r2SCAN gives P on Si's site in β-Si3N4 [P63/m] (charge -1, Cs symmetry) (remark: further local modes may be missing) a mean separation of the defect's phosphorus atom from 3 neighbouring nitrogen atoms of 1.755 Å and a total magnetic moment (spin contribution) of 0 Bohr magnetons.